Computed values

Within r2SCAN + SOC, electrons in ZnScRhO4 (Imma) is found to have a thermopower S with 1e+18 carriers/cm³ at 300 K of -430 μV/K, a thermopower S with 1e+19 carriers/cm³ at 300 K of -238 μV/K, a thermopower S with 1e+20 carriers/cm³ at 300 K of -83 μV/K and a thermopower S with 1e+21 carriers/cm³ at 300 K of -56 μV/K.
Within r2SCAN + SOC, conduction-band electrons in silver scandium fluoride (Ag$_5$ScF$_8$) (No. 5) is found to have a thermopower S with 1e+18 carriers/cm³ at 300 K of -413 μV/K, a thermopower S with 1e+19 carriers/cm³ at 300 K of -222 μV/K and a thermopower S with 1e+20 carriers/cm³ at 300 K of -73 μV/K.
Conduction-band electrons in CsMgI$_3$ (cesium magnesium triiodide) (No. 194) was studied in r2SCAN + SOC, where its thermopower S with 1e+18 carriers/cm³ at 300 K equals -456 μV/K, its thermopower S with 1e+19 carriers/cm³ at 300 K equals -263 μV/K, its thermopower S with 1e+20 carriers/cm³ at 300 K equals -104 μV/K and its thermopower S with 1e+21 carriers/cm³ at 300 K equals -26 μV/K.
Conduction-band electrons in potassium sodium gallium arsenide (K$_2$NaGaAs$_2$) (No. 72) was studied in HSE06 + SOC, where its thermopower S with 1e+18 carriers/cm³ at 300 K equals -258 μV/K, its thermopower S with 1e+19 carriers/cm³ at 300 K equals -100 μV/K, its thermopower S with 1e+20 carriers/cm³ at 300 K equals -86 μV/K and its thermopower S with 1e+21 carriers/cm³ at 300 K equals -71 μV/K.
Within r2SCAN + SOC, p-type carriers in orthorhombic perovskite YGaO$_3$ is found to have a thermopower S with 1e+18 carriers/cm³ at 300 K of 720 μV/K, a thermopower S with 1e+19 carriers/cm³ at 300 K of 523 μV/K, a thermopower S with 1e+20 carriers/cm³ at 300 K of 334 μV/K and a thermopower S with 1e+21 carriers/cm³ at 300 K of 182 μV/K.
Within HSE06 + SOC, electrons in SrCuScSeS2 (Cmcm) is found to have a thermopower S with 1e+18 carriers/cm³ at 300 K of -468 μV/K, a thermopower S with 1e+19 carriers/cm³ at 300 K of -273 μV/K, a thermopower S with 1e+20 carriers/cm³ at 300 K of -107 μV/K and a thermopower S with 1e+21 carriers/cm³ at 300 K of -32 μV/K.
Within HSE06 + SOC, electrons in Bi2MgSnO6 (R3) is found to have a thermopower S with 1e+18 carriers/cm³ at 300 K of -564 μV/K, a thermopower S with 1e+19 carriers/cm³ at 300 K of -367 μV/K, a thermopower S with 1e+20 carriers/cm³ at 300 K of -183 μV/K and a thermopower S with 1e+21 carriers/cm³ at 300 K of -54 μV/K.
Electrons in CaGaSbO5 (C2/c) was studied in r2SCAN + SOC, where its thermopower S with 1e+18 carriers/cm³ at 300 K equals -362 μV/K, its thermopower S with 1e+19 carriers/cm³ at 300 K equals -176 μV/K and its thermopower S with 1e+20 carriers/cm³ at 300 K equals -51 μV/K.
Conduction-band electrons in 4H-zinc monosulfide was studied in r2SCAN + SOC, where its thermopower S with 1e+20 carriers/cm³ at 300 K equals -30 μV/K.
Electrons in LiB13C2 (Imma) was studied in r2SCAN + SOC, where its thermopower S with 1e+18 carriers/cm³ at 300 K equals -567 μV/K, its thermopower S with 1e+19 carriers/cm³ at 300 K equals -370 μV/K, its thermopower S with 1e+20 carriers/cm³ at 300 K equals -183 μV/K and its thermopower S with 1e+21 carriers/cm³ at 300 K equals -61 μV/K.
P-type carriers in zirconium tungsten nitride (Zr$_3$WN$_6$) (No. 36) was studied in HSE06 + SOC, where its thermopower S with 1e+18 carriers/cm³ at 300 K equals 656 μV/K, its thermopower S with 1e+19 carriers/cm³ at 300 K equals 458 μV/K, its thermopower S with 1e+20 carriers/cm³ at 300 K equals 262 μV/K and its thermopower S with 1e+21 carriers/cm³ at 300 K equals 85 μV/K.
Within HSE06 + SOC, conduction-band electrons in thallium indium fluoride (TlIn$_3$F$_{10}$) (No. 51) is found to have a thermopower S with 1e+18 carriers/cm³ at 300 K of -535 μV/K, a thermopower S with 1e+19 carriers/cm³ at 300 K of -339 μV/K, a thermopower S with 1e+20 carriers/cm³ at 300 K of -157 μV/K and a thermopower S with 1e+21 carriers/cm³ at 300 K of -34 μV/K.
P-type carriers in Dion–Jacobson CsNdTa$_2$O$_7$ (No. 123) was studied in HSE06, where its thermopower S with 1e+18 carriers/cm³ at 300 K equals 675 μV/K, its thermopower S with 1e+19 carriers/cm³ at 300 K equals 477 μV/K, its thermopower S with 1e+20 carriers/cm³ at 300 K equals 281 μV/K and its thermopower S with 1e+21 carriers/cm³ at 300 K equals 101 μV/K.
P-type carriers in yttrium zirconium fluoride (YZrF$_7$) (No. 4) was studied in HSE06 + SOC (remark: The holes are so heavy that they may hop rather than move in bands, which the calculation assumes), where its thermopower S with 1e+18 carriers/cm³ at 300 K equals 754 μV/K, its thermopower S with 1e+19 carriers/cm³ at 300 K equals 555 μV/K, its thermopower S with 1e+20 carriers/cm³ at 300 K equals 356 μV/K and its thermopower S with 1e+21 carriers/cm³ at 300 K equals 152 μV/K.
Within HSE06 + SOC, conduction-band electrons in barium copper sulfide (Ba$_2$Cu$_2$S$_3$) (No. 12) is found to have a thermopower S with 1e+18 carriers/cm³ at 300 K of -451 μV/K, a thermopower S with 1e+19 carriers/cm³ at 300 K of -257 μV/K, a thermopower S with 1e+20 carriers/cm³ at 300 K of -95 μV/K and a thermopower S with 1e+21 carriers/cm³ at 300 K of -23 μV/K.
Holes in Ag4HgGe2S7 (Cc) was studied in HSE06 + SOC, where its thermopower S with 1e+18 carriers/cm³ at 300 K equals 586 μV/K, its thermopower S with 1e+19 carriers/cm³ at 300 K equals 388 μV/K, its thermopower S with 1e+20 carriers/cm³ at 300 K equals 195 μV/K and its thermopower S with 1e+21 carriers/cm³ at 300 K equals 41 μV/K.
Conduction-band electrons in AgSc(SO$_4$)$_2$ (No. 12) was studied in r2SCAN + SOC, where its thermopower S with 1e+18 carriers/cm³ at 300 K equals -669 μV/K, its thermopower S with 1e+19 carriers/cm³ at 300 K equals -471 μV/K, its thermopower S with 1e+20 carriers/cm³ at 300 K equals -278 μV/K and its thermopower S with 1e+21 carriers/cm³ at 300 K equals -113 μV/K.
P-type carriers in CaMg$_2$Bi$_2$ intermetallic (No. 164) was studied in r2SCAN + SOC (remark: The undoped crystal's own electrons and holes change the coefficient by 10 μV/K or more up to 10¹⁸ per cm³ at 600 K and up to 10¹⁹ at 900 K, and the second set's often at heavier doping and lower temperature too. Those values hang on the gap, and on giving electrons and holes the same relaxation time. r2SCAN usually makes a gap too narrow. HSE06 gives these bands a gap of 0.51 eV), where its thermopower S with 1e+18 carriers/cm³ at 300 K equals 321 μV/K, its thermopower S with 1e+19 carriers/cm³ at 300 K equals 162 μV/K and its thermopower S with 1e+20 carriers/cm³ at 300 K equals 62 μV/K.
Within r2SCAN + SOC, holes in SrB2O4 (Pbcn) is found to have a thermopower S with 1e+18 carriers/cm³ at 300 K of 703 μV/K, a thermopower S with 1e+19 carriers/cm³ at 300 K of 505 μV/K, a thermopower S with 1e+20 carriers/cm³ at 300 K of 309 μV/K and a thermopower S with 1e+21 carriers/cm³ at 300 K of 132 μV/K.
Conduction-band electrons in potassium holmium sulfide (KHoS$_2$) (No. 166) was studied in HSE06, where its thermopower S with 1e+18 carriers/cm³ at 300 K equals -531 μV/K, its thermopower S with 1e+19 carriers/cm³ at 300 K equals -335 μV/K, its thermopower S with 1e+20 carriers/cm³ at 300 K equals -152 μV/K and its thermopower S with 1e+21 carriers/cm³ at 300 K equals -41 μV/K.
Within HSE06 + SOC, conduction-band electrons in BaCa$_3$Si$_{10}$O$_6$N$_{12}$ (No. 1) is found to have a thermopower S with 1e+18 carriers/cm³ at 300 K of -476 μV/K, a thermopower S with 1e+19 carriers/cm³ at 300 K of -282 μV/K, a thermopower S with 1e+20 carriers/cm³ at 300 K of -112 μV/K and a thermopower S with 1e+21 carriers/cm³ at 300 K of -16 μV/K.
Within HSE06 + SOC, p-type carriers in ScGeSe$_3$ (No. 36) is found to have a thermopower S with 1e+18 carriers/cm³ at 300 K of 3 μV/K, a thermopower S with 1e+19 carriers/cm³ at 300 K of 3 μV/K, a thermopower S with 1e+20 carriers/cm³ at 300 K of 3 μV/K and a thermopower S with 1e+21 carriers/cm³ at 300 K of 1 μV/K.
Within HSE06 + SOC, holes in Rb2AgNbS4 (Fddd) is found to have a thermopower S with 1e+18 carriers/cm³ at 300 K of 633 μV/K, a thermopower S with 1e+19 carriers/cm³ at 300 K of 435 μV/K, a thermopower S with 1e+20 carriers/cm³ at 300 K of 243 μV/K and a thermopower S with 1e+21 carriers/cm³ at 300 K of 90 μV/K.
Within r2SCAN + SOC, p-type carriers in InAsS$_3$ (No. 36) (remark: The undoped crystal's own electrons and holes change the coefficient by 10 μV/K or more up to 10¹⁸ per cm³ at 900 K, and the second set's often at heavier doping and lower temperature too. Those values hang on the gap, and on giving electrons and holes the same relaxation time. r2SCAN usually makes a gap too narrow. HSE06 gives these bands a gap of 1.48 eV) is found to have a thermopower S with 1e+18 carriers/cm³ at 300 K of 580 μV/K, a thermopower S with 1e+19 carriers/cm³ at 300 K of 383 μV/K, a thermopower S with 1e+20 carriers/cm³ at 300 K of 196 μV/K and a thermopower S with 1e+21 carriers/cm³ at 300 K of 68 μV/K.
Within HSE06 + SOC, p-type carriers in BaZnAs$_2$O$_7$ (No. 14) (remark: The holes are so heavy that they may hop rather than move in bands, which the calculation assumes) is found to have a thermopower S with 1e+18 carriers/cm³ at 300 K of 745 μV/K, a thermopower S with 1e+19 carriers/cm³ at 300 K of 547 μV/K, a thermopower S with 1e+20 carriers/cm³ at 300 K of 349 μV/K and a thermopower S with 1e+21 carriers/cm³ at 300 K of 157 μV/K.
P-type carriers in triclinic DCPA (No. 1) was studied in HSE06 + SOC (remark: The holes are so heavy that they may hop rather than move in bands, which the calculation assumes), where its thermopower S with 1e+18 carriers/cm³ at 300 K equals 751 μV/K, its thermopower S with 1e+19 carriers/cm³ at 300 K equals 552 μV/K, its thermopower S with 1e+20 carriers/cm³ at 300 K equals 353 μV/K and its thermopower S with 1e+21 carriers/cm³ at 300 K equals 147 μV/K.
Holes in Sr3InP3 (Pnma) was studied in r2SCAN + SOC (remark: The undoped crystal's own electrons and holes change the coefficient by 10 μV/K or more up to 10¹⁸ per cm³ at 900 K, and the second set's often at heavier doping and lower temperature too. Those values hang on the gap, and on giving electrons and holes the same relaxation time. r2SCAN usually makes a gap too narrow. HSE06 gives these bands a gap of 1.42 eV), where its thermopower S with 1e+18 carriers/cm³ at 300 K equals 458 μV/K, its thermopower S with 1e+19 carriers/cm³ at 300 K equals 265 μV/K, its thermopower S with 1e+20 carriers/cm³ at 300 K equals 113 μV/K and its thermopower S with 1e+21 carriers/cm³ at 300 K equals 40 μV/K.
Within r2SCAN + SOC, electrons in KLiTe (P4/nmm) is found to have a thermopower S with 1e+18 carriers/cm³ at 300 K of -326 μV/K, a thermopower S with 1e+19 carriers/cm³ at 300 K of -146 μV/K and a thermopower S with 1e+20 carriers/cm³ at 300 K of -41 μV/K.
P-type carriers in bismuth indium tantalum oxide (BiInTa$_2$O$_8$) (No. 2) was studied in r2SCAN + SOC (remark: The holes are so heavy that they may hop rather than move in bands, which the calculation assumes), where its thermopower S with 1e+18 carriers/cm³ at 300 K equals 746 μV/K, its thermopower S with 1e+19 carriers/cm³ at 300 K equals 548 μV/K, its thermopower S with 1e+20 carriers/cm³ at 300 K equals 349 μV/K and its thermopower S with 1e+21 carriers/cm³ at 300 K equals 150 μV/K.
Within r2SCAN + SOC, holes in SrGeTeO6 (P312) (remark: The holes are so heavy that they may hop rather than move in bands, which the calculation assumes) is found to have a thermopower S with 1e+18 carriers/cm³ at 300 K of 825 μV/K, a thermopower S with 1e+19 carriers/cm³ at 300 K of 627 μV/K, a thermopower S with 1e+20 carriers/cm³ at 300 K of 428 μV/K and a thermopower S with 1e+21 carriers/cm³ at 300 K of 229 μV/K.
Conduction-band electrons in α-strontium monoaluminate was studied in HSE06 + SOC, where its thermopower S with 1e+18 carriers/cm³ at 300 K equals -384 μV/K, its thermopower S with 1e+19 carriers/cm³ at 300 K equals -196 μV/K and its thermopower S with 1e+20 carriers/cm³ at 300 K equals -59 μV/K.
Holes in K2TiSi6O15 (P-1) was studied in r2SCAN + SOC (remark: The holes are so heavy that they may hop rather than move in bands, which the calculation assumes), where its thermopower S with 1e+18 carriers/cm³ at 300 K equals 714 μV/K, its thermopower S with 1e+19 carriers/cm³ at 300 K equals 516 μV/K, its thermopower S with 1e+20 carriers/cm³ at 300 K equals 318 μV/K and its thermopower S with 1e+21 carriers/cm³ at 300 K equals 123 μV/K.